DFT results

A C atom (bonded to 3 H and O; one of 3 alike) of gaseous trimethoxy(phenyl)silane (SiPh(OMe)3) (molecule in vacuo) was studied in r2SCAN ΔSCF on r2SCAN+rVV10 geometries, where its carbon 1s ionisation energy referred to the vacuum level and calibrated against one measured line equals 292.12 eV, its C 1s BE shift from C with 4 bonded H neighbors in CH4 vapor equals 1.28 eV, its C 1s XPS shift due to initial-state effects, relative to C with 4 bonded H neighbors in CH4 vapor equals 1.78 eV and its final-state contribution to the C 1s core-level shift relative to C bonded to 4 H in gas-phase CH4 equals -0.50 eV.
The reaction O(surface) + F2(g) → 2 F(surface) + 1/2 O2(g) on initially bare rutile TiO2(110), after replacing 7.8 O per nm² by 2 F each (1.15 nm² cell) was studied in RPBE//r2SCAN+rVV10 (remark: not checked against measurements; a rebuilt layer, which a real surface needn't reach; sensitive to the slab's thickness), where its mean energy of reaction for building up this coverage from zero equals -4.07 eV.
Within DFT-r2SCAN, the fcc-Rh(111)/melt-quenched-TaN/fcc-Rh(111) stack with a barrier of about 5 Å (most stable of 3 small sampled cells, bottom-to-top order, close-packed rows aligned, the two electrodes aligned) (remark: a learned potential made the glass) is found to have a bottom Rh net Bader charge per unit interface area of -5.4 e/nm², a Bader charge per area on the TaN (positive = electron deficit) of 9.4 e/nm² and an electrons lost per unit area by the upper Rh (Bader analysis, negative if gained) of -4.0 e/nm².
Within DFT-r2SCAN, Cu diffusion along the Σ3 (112)[1-10] symmetric tilt grain boundary in fcc Al (remark: this method missed its lab check) is found to have an E(substitutional Cu) − E(most stable Cu state there) of 0.00 eV, a relative energy of the substitutional Cu–vacancy pair on Al sites, referenced to the most stable Cu state there of 0.39 eV and a ΔE_int for Cu (interstitial or interstitialcy, relative to the most stable Cu state there) of 0.04 eV.
the CHF2CF2CF2 + H⁺ + 2e⁻ channel in the electron ionization of gas-phase CHF2CF2CHF2 (parent molecule: 1,1,2,2,3,3-hexafluoropropane) was studied in B2GP-PLYP-D3(BJ)//ωB97X-D3(BJ) (remark: this method's mean absolute error is over its lab check's limit), where its thermodynamic threshold (T = 0 K) equals 17.85 eV.
Within optB88-vdW//rev-vdW-DF2, the CHC adsorbate on Pt(111) (remark: the same calculation in rev-vdW-DF2 missed its lab check) is found to have a formation energy ΔE_f with respect to gaseous CH4 and H2 of 3.05 eV.
Within DFT-r2SCAN, Ca on Cu's site at the extrinsic stacking fault on (111) in Cu (space group Fm-3m) (remark: this method missed its lab check) is found to have a change in fault energy per 1% of sites, estimated for a dilute random solid solution of -4.9 mJ/m².
wurtzite AlN with Be on 25% of the cation sites and Si on 25% of the cation sites (stress-free, one quasi-random Al24Be12Si12N48 cell, single domain) was studied in DFT-PBEsol (remark: not checked against measurements), where its elastic modulus C11 equals 387 GPa, its elastic modulus C12 equals 123 GPa, its elastic modulus C13 equals 102 GPa, its elastic modulus C33 equals 386 GPa and its elastic modulus C44 equals 119 GPa.
An O atom (bonded to 1 In, 2 Ga and 1 Zn; 2.55 Å from the defect) at an O vacancy holding one H (charge -1; as H on metal; the missing O was bonded to 2 Ga and 1 Zn; nearest metals Ga at 1.6 Å, Zn at 1.6 Å, Ga at 1.9 Å, Zn at 3.6 Å and Ga at 3.8 Å) in a-InGaZnO4 was studied in LAK on r2SCAN geometries (remark: such values missed their lab check; a learned potential made the glass; metals trap two of the electrons, and in HSE06 such forms are almost never as stable as charge +1; includes a lasting rearrangement of the glass), where its electric quadrupole coupling constant C_Q of the O-17 nucleus equals 4.74 MHz.
Within LAK ΔSCF on r2SCAN geometries, a hydroxyl's O at interstitial H (charge +1) in amorphous indium gallium oxide with an atomic In:Ga ratio of 1:1 (remark: a learned potential made the glass; without the cell's charged background, about 0.2 eV higher per unit of positive charge; some sites include a lasting rearrangement of the glass) is found to have an O 1s core-level shift (CLS) averaged over 16 sites and referenced to the mean O binding energy in the defect-free film of 1.44 eV, a lowest of 16 site-resolved oxygen 1s binding-energy shifts, with the oxygen mean in the defect-free film taken as zero of 0.66 eV, a ΔBE(O 1s) relative to the O mean in the defect-free film (max of 16 sites) of 2.25 eV, a mean shift in O 1s core-electron binding energy (ΔCEBE) across the 3 sites whose first coordination shell is 2 In, measured from the O average in the defect-free film of 1.17 eV, a ΔBE(O 1s) vs. the defect-free film's O mean, avg. of the 5 sites bonded to 2 In + 1 Ga of 1.68 eV and a mean shift in O 1s core-electron binding energy (ΔCEBE) across the 3 sites whose first coordination shell is 3 In, measured from the O average in the defect-free film of 1.57 eV.
*CH2NH → *CH2N + *H on Al3Ti(110) (Al-terminated) was studied in rev-vdW-DF2, where its r(N···H) of the scissile bond in the transition structure equals 1.43 Å, its imaginary frequency of the transition state (magnitude, rigid slab) equals 1192 cm⁻¹, its net charge on the adsorbate at the saddle point (Bader partitioning) equals -1.92 e and its ΔZPE‡ (forward) equals -0.20 eV.
wurtzite Al0.67Sc0.33N alloyed with In at 16.7% of the cation sites (zero stress, one Al24Sc16In8N48 special quasirandom structure (SQS), single-domain) was studied in DFT (LDA) (remark: the same calculation in r2SCAN+rVV10 missed its lab check), where its piezoelectric strain constant d33 equals 25.8 pm/V, its piezoelectric strain constant d31 equals -9.7 pm/V, its piezoelectric strain constant d15 equals -3.5 pm/V and its effective piezoelectric coefficient d33,f of a clamped film along c equals 12.63 pm/V.
Within DD-RSH-CAM, Hf-site Au (Au_Hf) in orthorhombic hafnium zirconate (space group Cmmm) is found to have a luminescence band width at 300 K for capture of an electron by the defect with charge -1 of 0.88 eV.
Within DFT-r2SCAN, an In atom (bonded to 5 O; 3.93 Å from the defect) at an O vacancy (charge +2; the missing O was bonded to 2 In and 2 Ga; nearest metals Ga at 2.2 Å, In at 2.3 Å, In at 2.5 Å, Ga at 2.8 Å and Zn at 3.3 Å) in non-crystalline In–Ga–Zn oxide with [In]:[Ga]:[Zn] = 4:1:1 (remark: not checked against measurements; a learned potential made the glass; includes a lasting rearrangement of the glass; without the cell's charged background, about 0.2 eV higher per unit of positive charge; with the core hole its sign may differ) is found to have an In 1s binding energy shift without final-state effects, relative to the In average in the defect-free film of -0.05 eV and an initial-state In 1s core-level binding energy shift relative to the same atom in the defect-free structure of -0.02 eV.
the reaction SiHBr3* → SiHBr2* + Br* on Si-terminated TaSi2(10-12) was studied in harmonic transition-state theory on r2SCAN+rVV10//rev-vdW-DF2 (remark: the same calculation in rev-vdW-DF2 missed its lab check on barriers; a lower path, on which other bonds change too, may exist), where its decadic logarithm of the forward rate coefficient in s⁻¹ at 200 °C equals 8.5, its decadic logarithm of the forward rate coefficient in s⁻¹ at 300 °C equals 9.2, its decadic logarithm of the forward rate coefficient in s⁻¹ at 400 °C equals 9.7, its log10 of the backward rate constant in site⁻¹ s⁻¹ at 300 °C and unit coverages equals -2.0 and its reactive sticking coefficient at 300 °C (log10) equals -3.6.
Within r2SCAN+rVV10, acetic acid adsorbed on β-Si3N4(0001) with 6.0 F and 6.0 NH per nm² (coverage 0.67 per nm², intact) (remark: not checked against measurements) is found to have an adsorption energy (negative if bound) of -0.67 eV.
Within r2SCAN + Boltzmann transport with a constant mean free path, ZrNbP (space group Pnma) (r2SCAN structure, axes b < a < c) (remark: not checked against measurements) is found to have a transverse orbital magnetoresistance ratio averaged over three axes for field times mean free path of 100 T nm of 3.5 %, a transverse orbital magnetoresistance ratio averaged over three axes for field times mean free path of 1000 T nm of 91 %, an orbital Δρ_∥/ρ_0 averaged over three axes at Bℓ = 100 T·nm of 1.4 % and an orbital Δρ_∥/ρ_0 averaged over three axes at Bℓ = 1000 T·nm of 24 %.
Within PBE0-D3(BJ)//ωB97X-D3(BJ), the gas-phase dissociative ionization e⁻ + GeF(OH)3 → Ge(OH)3⁺ + F + 2 e⁻ (remark: not checked against measurements) is found to have a thermodynamic threshold (T = 0 K) of 13.00 eV.
the gas-phase dissociative ionization e⁻ + CoCl2(SMe2) → CoCl2⁺ + Me2S + 2 e⁻ was studied in PBE0-D3(BJ)//ωB97X-D3(BJ) (remark: not checked against measurements), where its thermodynamic threshold (T = 0 K) equals 11.45 eV.
Within PBE0-D3(BJ)//ωB97X-D3(BJ), the gas-phase EI fragmentation AsS2 + e⁻ → [AsS]⁺ + S + 2e⁻ (remark: not checked against measurements) is found to have a thermodynamic threshold (T = 0 K) of 10.76 eV.
Within RPBE, the fcc Rh(111) / Mo-terminated A15 Mo3Al(001) junction (listed from the bottom up, matched at 15:4 surface cells, strained by up to 2.1%, each crystal's close-packed rows turned from the last one's by 14°) (remark: the same calculation in r2SCAN missed its lab check; an idealized interface) is found to have an interfacial work of adhesion, Mo3Al overlayer on Rh of 4.16 J m⁻².
Within transition-state theory on ωB97M(2)//PBE0-D3(BJ), the gas-phase reaction SbH2Ph → SbH + C6H6 (remark: not checked against measurements; the products need a change of spin) is found to have a decadic logarithm of k∞ in s⁻¹ at a temperature of 200 °C of -4.3, a decadic logarithm of k∞ in s⁻¹ at a temperature of 300 °C of -1.3 and a decadic logarithm of k∞ in s⁻¹ at a temperature of 400 °C of 0.8.
Within r2SCAN + spin-orbit coupling, tetragonal LaIr2Si2 (space group P4/nmm) (r2SCAN-relaxed structure) is found to have a resistivity–mean free path product for transport along a, constant-λ approximation of 12.0 ×10⁻¹⁶ Ω m², a product of bulk resistivity and electron mean free path for current along c, with constant mean free path of 65.7 ×10⁻¹⁶ Ω m² and a resistivity × mean free path (constant MFP, based on direction-averaged conductivity) of 16.4 ×10⁻¹⁶ Ω m².
Within DD-RSH-CAM, Pt on Al's site in α-Al2O3 (space group R-3c) (remark: spin-orbit coupling matters here, and is left out; not converged with the cell's size; less sure for a partly filled d or f shell; the carriers may be the host's own; a charge may not be stable; the host's gap may be too wide) is found to have a transition level ε(+3/+2) measured from the VBM of 0.61 eV and a transition level ε(+3/+2) measured down from the CBM of 9.37 eV.